PBEsol predicts that an O interstitial at the Σ3 (111)[1-10] symmetric tilt grain boundary of CsCl-type RuAl (1.62 solute atoms/nm²) (remark: not checked against measurements) has a segregation energy from the same sort of site in bulk RuAl (negative if bound) at the most stable site of -0.88 eV.